Calculated properties

r2SCAN gives F at an interstitial site in amorphous In-Ga-Zn oxide (In:Ga:Zn = 3:1:2 at. ratio) (at a site where it rests at charge -1 as a fluoride ion, with F bonded to In at 2.18 Å, Ga at 2.32 Å, In at 2.34 Å, Zn at 2.50 Å, Fermi level at the conduction band minimum, against ½F2) (remark: a learned potential made the glass; not checked against measurements; one site in one model) a formation energy (charge -1) of -2.78 eV.
r2SCAN molecular dynamics predicts that one impact of a neutral 25 eV Ar atom on low-cristobalite SiO2(101) bearing 4.9 OCH3/nm² (θi = 0°, impact parameters 2.00 Å to H (1.9 Å above the top) and 1.51 Å to H (0.6 Å above the top), T = 0 K, depth zero at the host's topmost atom and positive inward) (remark: the total energy wasn't well conserved; one trajectory, not a mean) has a kinetic energy of the projectile (at 1.2 fs) of 25.01 eV, a kinetic energy of the projectile (at 7.1 fs) of 24.96 eV, a kinetic energy of the projectile (at 13 fs) of 24.70 eV, a kinetic energy of the projectile (at 19 fs) of 24.05 eV, a kinetic energy of the projectile (at 25 fs) of 22.90 eV and a kinetic energy of the projectile (at 31.1 fs) of 21.45 eV.
HISS gives a Si_3≡Si• defect near the interface of the HfO2/SiO2/Si(001) stack (0.6 Å into the Si from interface 4, the lower (001) face of Si against SiO2, total charge 0, reaction: Si• + H2 → Si-H + H) (remark: one path at one site in one model; an end point may not be fully relaxed; the same calculation in HSE06 missed its lab check) a reaction energy from separated reactants to separated products of 1.15 eV.
RPBE//rev-vdW-DF2 predicts that the reaction Rh(acac)3* → Rh(CH3C(O)CHC(CH2)O)(acac)2* + H* on Rh(211) predosed with 1.1 acac per nm² (1.78 nm² cell, acac: acetylacetonate) (remark: the barrier may be too high, as the path starts above the reactants' lowest state; any barrier to entering the layer is left out) has an energy of the transition state relative to the gas-phase reactant of 2.78 eV.
dielectric-dependent r2SCAN hybrid on r2SCAN geometries gives germanium on the indium sublattice at the In-core 90° Shockley partial dislocation in InP (space group F-43m) (Burgers vector 1/6⟨112⟩, line along ⟨110⟩, glide plane (111), core structure: glide set, with the double-period reconstruction, one defect per 16.7 Å of line) (remark: the same calculation in r2SCAN missed its lab check in Si; includes the potential of a charged line, which depends on the cell) a binding energy to the dislocation (positive if they attract, charge +1) of 0.95 eV.
HSE06 gives a La_Zr-H_i pair in baddeleyite (ZrO2) (charge -1, spin 1/2, about C1 symmetry, nucleus: Zr with 7 O at 2.14 to 2.23 Å and 1 H at 2.37 Å, with the most spin) (remark: hardly checked against measurements for such a metal; this charge is never the stable one; the orbital term is left out, and may be large; the isotropic part lacks core polarization) an axial ⁹¹Zr hyperfine coupling b (A∥ = a + 2b) of -12.4 MHz.
harmonic transition-state theory on rev-vdW-DF2 gives the reaction CH3CH(CH3)NCH2* → CH3CH(CH3)NCH* + H* on Al-terminated NiAl(100) (remark: this method missed its lab check on barriers) a log10 of the forward rate constant in s⁻¹ (200 °C) of 7.7, a log10 of the forward rate constant in s⁻¹ (300 °C) of 8.6, a log10 of the forward rate constant in s⁻¹ (400 °C) of 9.4, a log10 of the backward rate constant in s⁻¹ (300 °C, per site at unit coverages) of 4.6 and a log10 of the reaction probability per collision from the gas (300 °C) of 0.0.
HISS gives a Sn_Zn-H_i pair in ZnO (overall spin moment 0 μB when the defect charge is +3, 1 μB when it is +2, metastable arrangement when it is +3) (remark: one charge is never the lowest (negative U); the pair isn't bound at some charges; from an extrapolated curve; such values missed their lab check) a relaxation energy (charge +2, from the geometry of charge +3) of 1.09 eV.
r2SCAN gives a Ti vacancy in a stack of amorphous ZrO2 between TiN(001) electrodes with 5.2 more O per nm² (topmost electrode plane facing the oxide at interface 1, 5 N + 1 O ligands, Ns = 8.6×10¹³ cm⁻²) (remark: one site in one model; includes another atom's leaving its site; includes a wider rearrangement of the stack; another form of the defect shifts it differently; only its sign was checked against measurements) a shift of the electron barrier (positive if the effective work function rises) of 0.02 eV.
r2SCAN on HSE06 geometries gives a S_O-Sr_Hf pair in monoclinic HfO2 (charge -1, spin 1/2, on the O site with 3 Hf at a mean 2.08 Å, about C1 symmetry, nucleus: O with 3 Hf at 2.09 to 2.15 Å, 2.56 Å from the atom with the most spin) (remark: this charge is never the stable one; in a test radical the isotropic part was over 25% off the all-electron value) an isotropic ¹⁷O hyperfine coupling a of -11.8 MHz and an axial ¹⁷O hyperfine coupling b (A∥ = a + 2b) of -7.08 MHz.
RPBE on rescaled r2SCAN geometries gives a freestanding 0.84-nm-diameter nanowire oriented along the [0001] direction of Ni2Al3 (space group P-3m1) (20-atom Al12Ni8 repeat unit, axial transport at 300 K) (remark: not checked against measurements) a ballistic conductance (Fermi level shifted by -0.2 eV) of 4.87 G₀, a ballistic conductance (Fermi level shifted by -0.1 eV) of 5.81 G₀, a ballistic conductance (Fermi level shifted by +0.1 eV) of 5.89 G₀ and a ballistic conductance (Fermi level shifted by +0.2 eV) of 5.45 G₀.
rev-vdW-DF2 gives HfH(cyclo[CCHCHCHCH])CpCl adsorbed on Hf/N-terminated HfN(100) (remark: this method missed its lab check) a formation energy (against Hf(s), CH4(g), HCl(g) and H2(g)) of 5.08 eV.
rev-vdW-DF2 predicts that chd adsorbed on Mo(110) precovered with 1.7 PhEt per nm² (1.75 nm² cell, PhEt: ethylbenzene, chd: 1,3-cyclohexadiene) (remark: this method missed its lab check on clean surfaces; the search may have missed a lower arrangement of the layer) has an adsorption energy (negative if bound) of -2.24 eV.
HSE06 predicts that polar orthorhombic (Pca21) HfO2 with Ho on 18.8% of the cation sites and compensating vacancies on 4.69% of the O sites (stress-free, one quasi-random Hf26Ho6O61 cell) (remark: not checked against measurements; the polar phase is strongly distorted) has a lattice constant a of 5.224 Å, a lattice constant b of 5.111 Å and a lattice constant c of 5.135 Å.
RPBE//r2SCAN+rVV10 predicts that the reaction S(g) → S(surface) on initially bare ZrN(100), after adsorbing 4.8 S per nm² (0.84 nm² cell) (remark: not checked against measurements; a rebuilt layer, which a real surface needn't reach) has a mean reaction energy (from zero up to this coverage) of -4.17 eV.
HSE06 on r2SCAN+rVV10 geometries gives Na/Ga co-substituted wurtzite ZnO with cation-site fractions of 4.17% Na and 4.17% Ga (zero external stress, single Zn44Na2Ga2O48 SQS cell, concerted ferroelectric switching via layered hexagonal geometry) (remark: not checked against measurements) a switching barrier of 120.5 meV per formula unit.
r2SCAN+rVV10 with HSE06 band edges gives the point defect Ni_Bi in rhombohedral Bi2Te3 (remark: a charge may not be stable; this method missed its lab check) a highest stable charge of 1 e.
r2SCAN predicts that an excess fluorine atom in a-Ir45Ta55 (strongest binding site in one cell, Ta neighbor distances 2.13/2.22/2.22 Å) (remark: a most stable site has a host atom moved to another place, and a lower one may have been missed; a learned potential made the glass) has a Bader charge of F of -0.82 e, a rough partial volume of F of 11.4 Å³ and a largest displacement of a host atom (one of Ir) of 2.10 Å.
r2SCAN gives a Zn atom (bonded to 4 O at 1.93 to 2.09 Å) (the lower in coupling of 2 such) in a-In–Ga–Zn–O with cation ratio In:Ga:Zn = 1:1:4 (pristine structure from quench run 6) (remark: such values missed their lab check; a learned potential made the glass) a quadrupole coupling C_Q of ⁶⁷Zn of -19.6 MHz and a field-gradient asymmetry η of 0.83.
PBE0-D3(BJ)/SMD//B3LYP-D4 gives Si-O scission of Si(CH2CH2CF3)(OH)2-OSiH3 by H2O in pure water, modelling a low-k film or a silane-derived monolayer (neat H₂O, 3 added explicit H₂O, associative route other than the lowest-lying one located) (remark: this method missed its lab check) a Gibbs energy barrier at 25 °C (largest rise from the reactants or any minimum reached first) of 99.4 kJ/mol.
r2SCAN predicts that interstitial O near the interface of amorphous Al2O3 on bixbyite In2O3(001) (0.4 Å into the amorphous Al2O3 from interface 2, bonded to 2 Al + 1 In at charge +2, bonded to 4 Al at charge -2) (remark: one site in one model; shallow levels aren't counted; the defect moves or rebonds away from this site; its depth differs with its charge) has a stable charge with the Fermi level at the VBM of bixbyite In2O3 of 1 e and a stable charge with the Fermi level at the CBM of bixbyite In2O3 of -1 e.
HSE06 gives a Ga_Al-La_Al pair in sapphire (Al2O3) (charge-state-specific ground-state geometry) (remark: not checked against measurements) a lowest principal value of the elastic dipole (positive if it expands the crystal) (charge -2, Fermi level at the valence band top) of 21.6 eV, a middle principal value of the elastic dipole (positive if it expands the crystal) (charge -2, Fermi level at the valence band top) of 64.1 eV and a highest principal value of the elastic dipole (positive if it expands the crystal) (charge -2, Fermi level at the valence band top) of 72.8 eV.
binary-encounter-Bethe (BEB) theory on G0W0 levels//ωB97X-D3(BJ) gives gaseous YPhCl2 (name: dichloro(phenyl)yttrium) (remark: not checked against measurements) an electron-impact ionization rate coefficient (Maxwellian electrons, kT = 2 eV) of 7.9e-16 m³/s, an electron-impact ionization rate coefficient (Maxwellian electrons, kT = 3 eV) of 6.3e-15 m³/s, an electron-impact ionization rate coefficient (Maxwellian electrons, kT = 5 eV) of 3.9e-14 m³/s and an electron-impact ionization rate coefficient (Maxwellian electrons, kT = 10 eV) of 1.9e-13 m³/s.
r2SCAN+rVV10 on rescaled rev-vdW-DF2 geometries gives B diffusion into the Al-terminated RuAl(100) surface (B areal density 1.4 nm⁻², from the energetically preferred site in the top 2.15 Å to that 2.15–4.3 Å below the surface) (remark: not checked against measurements; metastable, as a structure with a displaced host atom lies lower; a lower minimum on the outer side makes the barrier from there higher; not the effective barrier, as the route passes a lower minimum that would trap the atom) an energy of the saddle point relative to the starting site (without zero-point energy) of 0.60 eV.
HSE06 ΔSCF predicts that a Ga atom (bonded to 3 N at 1.95 to 2.02 Å; 1.8 Å from the defect's centre; 4.0 Å into the Al0.25Ga0.75N from the interface at the N face (000-1) of Al0.25Ga0.75N) at an N vacancy (charge -1; 3.3 Å into the Al0.25Ga0.75N from the interface at the N face (000-1) of Al0.25Ga0.75N) in a stack of Si3N4 on polar Al0.25Ga0.75N surfaces (remark: atoms' shifts narrowly missed their lab check; one small model of the interface) has a core-level Ga 2p binding-energy shift (relative to the same atom without the defect) of -0.42 eV.
HSE06 on r2SCAN geometries gives an O atom (bonded to 2 In and 2 Zn; 2.39 Å from the defect) at interstitial H (charge -1; as H on metal; nearest metals In at 1.8 Å, Zn at 2.4 Å, Zn at 2.5 Å, In at 2.8 Å and Zn at 3.0 Å) in amorphous In-Ga-Zn oxide (In:Ga:Zn = 2:1:3) (remark: such values missed their lab check; a learned potential made the glass; usually not the lowest form at this charge) a quadrupole coupling C_Q of ¹⁷O of 2.09 MHz.
r2SCAN-D4//ωB97X-D3(BJ) gives the gas-phase protolysis BBr2I + HI → BBrI2 + HBr (remark: the same calculation in ωB97M-V missed its lab check on activation energies) an activation enthalpy at 298 K (from separated reactants, singlet path) of 73.4 kJ/mol.
binary-encounter-Bethe (BEB) theory on G0W0 levels//ωB97X-D3(BJ) gives gaseous SiMe3(nBu) (name: butyltrimethylsilane) (remark: not checked against measurements) an electron-impact ionization rate coefficient (Maxwellian electrons, kT = 2 eV) of 4.6e-16 m³/s, an electron-impact ionization rate coefficient (Maxwellian electrons, kT = 3 eV) of 4.4e-15 m³/s, an electron-impact ionization rate coefficient (Maxwellian electrons, kT = 5 eV) of 3.2e-14 m³/s and an electron-impact ionization rate coefficient (Maxwellian electrons, kT = 10 eV) of 1.7e-13 m³/s.
r2SCAN+rVV10 predicts that the 4H-SiC(0001) surface with every top-layer Si capped by one H, after 9.2 H per nm² are exchanged for I (cell area 0.98 nm²) (remark: a rebuilt layer, which a real surface needn't reach; from a provisional projection; on the hexagonally stacked one of this polytype's two terraces) has a mean I-Si ICOHP (added I bonded to 1 Si) of -5.24 eV and a mean I-Si bond order ICOBI (added I bonded to 1 Si) of 0.90.
r2SCAN gives an O atom (neighbours Zn at 1.85 Å (which has 3 O), Zn at 1.98 Å (4 O), In at 2.08 Å (4 O); 2.38 Å from the defect) with the most spin in its sphere at interstitial H (charge 0; as H on metal; nearest metals Zn at 1.8 Å, In at 2.2 Å, In at 2.8 Å, In at 3.0 Å and Zn at 3.1 Å) in amorphous In-Zn oxide (In:Zn = 5:1) (remark: a learned potential made the glass; the structure isn't a minimum in HSE06; this form is never the stable one in HSE06) a net s spin on the atom (in its PAW sphere) of 0.004 electrons and a net p spin on the atom (in its PAW sphere) of 0.252 electrons.
r2SCAN gives the bound vacancy–boron pair in Ta (space group P4_2/mnm) (lowest-energy Ta site, B coordinated by 10 Ta) (remark: rough, from a coarse k-mesh) a relaxation volume of -11.4 Å³.
r2SCAN gives a Ge_Al-Si_Al pair in AlN (charge -2, Cs symmetry, local vibrational mode: the only one, mainly a stretch of N-Si) a share of the mode's kinetic energy (on an N 1.65 Å from the defect's Si) of 0.72, a share of the mode's kinetic energy (on the defect's Si) of 0.21 and an angle of the motion from the c axis (for the defect's Si) of 14 degrees.